Computed values

H₂(ads) on Mo₃Si(110) with Si termination and a precoverage of 8.9 Si/nm², A = 1.35 nm²
functional: optB88-vdW//rev-vdW-DF2
remark: the same calculation in rev-vdW-DF2 missed its lab check on clean surfaces; it binds differently on the clean surface
weakening of adsorption relative to the clean surface (positive if weaker): 0.23 eV

RhCp(CO)2 adsorbed on Rh(111) precovered with 7.6 CO per nm², A = 1.57 nm²
functional: r²SCAN+rVV10//rev-vdW-DF2
remark: the same calculation in rev-vdW-DF2 missed its lab check on clean surfaces; it may split as it lands; the slab's lower magnetic state isn't used
weakening of adsorption relative to the clean surface (positive if weaker): 0.23 eV

Si₂Cl₆ adsorbate on delta-Ni₂Si(100) indexed with b < a < c, Ni termination, precovered with Si at 13.4 nm⁻², A = 1.05 nm²
functional: RPBE//rev-vdW-DF2
remark: the same calculation in rev-vdW-DF2 missed its lab check on clean surfaces; it binds differently on the clean surface
weakening of adsorption relative to the clean surface (positive if weaker): 0.17 eV

H2 adsorbed on Mo(321) precovered with 7.2 Br per nm², 1.11 nm² cell
functional: optB88-vdW//rev-vdW-DF2
remark: the same calculation in rev-vdW-DF2 missed its lab check on clean surfaces; it may split as it lands
weakening of adsorption relative to the clean surface (positive if weaker): 0.23 eV

Ir(MeCp)(cod) adsorbed on Ir(111) precovered with 3.7 NH per nm², 1.61 nm² cell, cod: 1,5-cyclooctadiene
functional: optB88-vdW//rev-vdW-DF2
remark: the same calculation in rev-vdW-DF2 missed its lab check on clean surfaces; the layer has a lower arrangement that the search missed; the search may have missed a lower arrangement of the layer; it binds differently on the clean surface
weakening of adsorption relative to the clean surface (positive if weaker): 0.09 eV

SiH3CH3 adsorbed on Si-terminated MnP-type RhSi(011) (axes b < a < c) precovered with 4.4 PF3 per nm², A = 1.58 nm²
functional: r²SCAN+rVV10//rev-vdW-DF2
remark: the same calculation in rev-vdW-DF2 missed its lab check on clean surfaces; it binds differently on the clean surface
weakening of adsorption relative to the clean surface (positive if weaker): 0.26 eV

Si₂Cl₆ on Ni/Si-terminated NiSi(111) with preadsorbed acac (1.9 nm⁻²), 1.54 nm² cell, acac: acetylacetonate
functional: r²SCAN+rVV10//rev-vdW-DF2
remark: the same calculation in rev-vdW-DF2 missed its lab check on clean surfaces; the clean surface's cell may differ in width
weakening of adsorption relative to the clean surface (positive if weaker): -0.10 eV

SiHI2 adsorbed on Si-terminated CoSi2(111) precovered with 9.0 Cl per nm², 1.12 nm² cell
functional: RPBE//rev-vdW-DF2
remark: the same calculation in rev-vdW-DF2 missed its lab check on clean surfaces; an adsorbed state may be short-lived; may include a further rebuilding of the surface
weakening of adsorption relative to the clean surface (positive if weaker): 3.56 eV

NH₂NH(ads) on Ru(0001) at a preadsorbed 1,5-COD coverage of 1.3 nm⁻², 1.59 nm² cell, cod: 1,5-cyclooctadiene
functional: optB88-vdW//rev-vdW-DF2
remark: the same calculation in rev-vdW-DF2 missed its lab check on clean surfaces; the clean surface's cell may differ in width
weakening of adsorption relative to the clean surface (positive if weaker): 0.31 eV

SiCl₄ adsorbed on the CH₂CHCH₂-precovered (3.4 nm⁻²), Co/Si-terminated CoSi(100) surface, A = 1.17 nm²
functional: r²SCAN+rVV10//rev-vdW-DF2
remark: the same calculation in rev-vdW-DF2 missed its lab check on clean surfaces; the slab's lower magnetic state isn't used; it binds differently on the clean surface
weakening of adsorption relative to the clean surface (positive if weaker): 0.31 eV

Ti(N(CH3)2)4 adsorbed on Si-terminated C54-TiSi2(111) precovered with 5.5 I per nm², A = 1.82 nm²
functional: r²SCAN+rVV10//rev-vdW-DF2
remark: the same calculation in rev-vdW-DF2 missed its lab check on clean surfaces; the clean surface was searched harder than the layer; it binds differently on the clean surface
weakening of adsorption relative to the clean surface (positive if weaker): 1.14 eV

Si3H8 adsorbed on Si-terminated IrSi(011) (axes b < a < c) precovered with 8.9 Cl per nm², 1.57 nm² cell
functional: r²SCAN+rVV10//rev-vdW-DF2
remark: the same calculation in rev-vdW-DF2 missed its lab check on clean surfaces; an adsorbed state may be short-lived; it may split as it lands; it binds differently on the clean surface
weakening of adsorption relative to the clean surface (positive if weaker): 0.34 eV

Al(C2H5)3 adsorbed on Al-terminated RuAl(100) precovered with 1.9 dmbd per nm², 1.61 nm² cell, dmbd: 2,3-dimethylbutadiene
functional: rev-vdW-DF2
remark: this method missed its lab check on clean surfaces; the clean surface's cell may differ in width
weakening of adsorption relative to the clean surface (positive if weaker): 0.73 eV

SiH₄(ads) on NbSi₂(101̄2) with Si termination and a precoverage of 13.7 Si/nm², A = 1.53 nm²
functional: optB88-vdW//rev-vdW-DF2
remark: the same calculation in rev-vdW-DF2 missed its lab check on clean surfaces; an adsorbed state may be short-lived; the layer has a lower arrangement that the search missed; it binds differently on the clean surface
weakening of adsorption relative to the clean surface (positive if weaker): 0.34 eV